Calculated properties

orthorhombic SbZr (Cmcm) by DFT-r2SCAN → density 7.44 g/cm³
monoclinic Ag3Ba6Ni (P2_1/c) by DFT-r2SCAN → mean Bader basin volume (Ba) 38.2 Å³, mean Bader basin volume (Ni) 37.6 Å³, mean Bader basin volume (Ag) 50.5 Å³